DFT results

[MACE-MPA-0 (machine-learned potential)] Zr2In2N (R-3m) (remark: without LO-TO splitting): highest Γ-point phonon frequency = 440 cm-1
[HSE12s] intermetallic Y3RhAl3Sn2 (P-62m): elastic modulus C33 = 174.1 GPa, elastic modulus C44 = 87.87 GPa, Hill-averaged Poisson ratio = 0.213, polycrystalline longitudinal sound velocity = 5.381 km s⁻¹, aggregate shear-wave velocity VS = 3.251 km s⁻¹, ΘD (elastic) = 384.0 K
[N12] intermetallic Ti3Ru2Ir (P4/mmm): mean atomic volume = 14.3 Å^3/atom
[MS2] ZrV2B6 (zirconium vanadium boride) (P6/mmm), in the unit cell of NbV2B6: DOS within ~0.2 eV of EF = 0.345 states/eV per atom
[DFT-LDA] Li2Ba2ZrS5 (lithium barium zirconium sulfide) (C2/m) (remark: doubtful: it includes the strain energy of another functional's geometry): formation energy = -1.88 eV atom⁻¹
[r²SCAN] Cu5Si (R32), on the lattice of Cu5Ge (remark: without LO-TO splitting): highest Γ-point phonon frequency = 258 cm-1
[DFT-LDA] CsRbK2ZnSb2 (R3m): lowest Γ-point phonon frequency excluding acoustic modes (imaginary reported as negative) = 19.86 cm-1
[GGA-PBEsol] GaAl2PSb2 (Imm2): calculated energy band gap = 0.41 eV
[r²SCAN] intermetallic NiIn2 (Fm-3m), biaxial ε∥ = +2%, (001) plane: calculated energy band gap = 0.00 eV
[GGA-PBEsol] Fe4HfSi3 (iron hafnium silicide) (P4/mmm), biaxial ε∥ = -2%, (001) plane: calculated energy band gap = 0.00 eV
[r²SCAN] ordered Sn0.5Ge2.5C (R3m): DOS within ~0.2 eV of EF = 0.066 states/eV per atom
[DFT-LDA] PbCdSn2Te4 (lead cadmium tin telluride) (C2/m): formation energy = -0.27 eV atom⁻¹
[DFT-LDA] BiAlO2S (P4mm): lowest Γ-point phonon frequency excluding acoustic modes (imaginary reported as negative) = 133.8 cm-1
[HSE12+SOC] Zr4W4Al3Ga (Amm2), on the lattice of Zr4Nb4Al3Ga: DOS within ~0.4 eV of EF = 0.387 states/eV per atom
[r²SCAN] intermetallic CaPd2Sn (R-3m), [1-100] axis strained uniaxially by +1.5%: lowest Γ-point phonon frequency excluding acoustic modes (imaginary reported as negative) = 74.24 cm-1
[r2SCAN+D3(BJ)] Zr2TiSSe5 (Cm), at p = 2 GPa (remark: without LO-TO splitting): highest Γ-point phonon frequency = 325 cm-1
[SevenNet-0 (machine-learned potential)] intermetallic SrAl2 (P4/nmm): mean atomic volume = 26.7 Å^3/atom
[MACE-MPA-0 (machine-learned potential)] CuAlTe2 (copper aluminum telluride) (R3m): lowest Γ-point phonon frequency excluding acoustic modes (imaginary reported as negative) = 40.32 cm-1
[HSE] KAlS2 (potassium aluminum sulfide) (P-4m2): formation energy = -1.24 eV atom⁻¹
[r²SCAN] Li3PSe4 (I-42m) (remark: without LO-TO splitting): highest Γ-point phonon frequency = 433 cm-1
[DFT-LDA] B3AlSb3As (Amm2), at p = 1.5 GPa: mean atomic volume = 18.5 Å^3/atom
[GGA-PBEsol] FeB-type HfB (Pnma): mean atomic volume = 12.7 Å^3/atom
[PBEsol+DMFT] Ba2V3O9 (barium vanadium oxide) (P21), [001] axis strained uniaxially by +0.75%: max. long-lived d moment (PM state) = 0.995 μB, largest equal-time local magnetic moment of any d shell = 1.577 μB
[rMS-RPBEl] Mg3BN3 (P4/mmm) (remark: doubtful): directional harmonic mean hole mass ⟨1/mh*⟩⁻¹ = 0.801 m_0